Simulation summary

crystal  case  method  result  experimental value
α-B  -  GW (G₀W₀@PBE)  theoretical smallest direct gap 2.248 eV  B (amorphous): smallest direct gap 1.38 eV (film, from spectral dependence of imaginary permittivity, optical constants)
B1 PbSe  (001) biaxial strain, ε = -0.8%  TPSS  lowest Γ-point phonon frequency excluding acoustic modes (imaginary reported as negative) 51.92 cm-1  -